{"formula": "HfAu2Al", "sg": "#225", "xc": "SCAN", "formation energy from the elements [eV/atom]": -0.74}
{"formula": "Ca3S2Se", "sg": "#164", "xc": "AM05", "remark": "doubtful: it includes the strain energy of another functional's geometry", "formation energy from the elements [eV/atom]": -2.18}
{"formula": "TaV2C", "sg": "Cmcm", "xc": "AM05", "remark": "doubtful: it includes the strain energy of another functional's geometry", "formation energy from the elements [eV/atom]": -0.42}
{"formula": "ordered Si0.875Ge0.125", "sg": "#215", "xc": "hybrid DFT (HSE06)", "remark": "doubtful: it includes the strain energy of another functional's geometry", "formation energy from the elements [eV/atom]": 0.00}
{"formula": "Ti5W", "sg": "#2", "xc": "DFT (r2SCAN)", "formation energy from the elements [eV/atom]": 0.03}
{"formula": "BeHg2ZnS4", "sg": "#156", "xc": "PET-OMAD-S (machine-learned potential)", "formation energy from the elements [eV/atom]": -0.48}
{"formula": "ordered Hg0.25Mg0.75Te", "sg": "#38", "xc": "DFT-PBEsol", "formation energy from the elements [eV/atom]": -0.64}
{"formula": "Ba2MgO3", "sg": "#71", "xc": "DFT-PBEsol", "formation energy from the elements [eV/atom]": -2.44}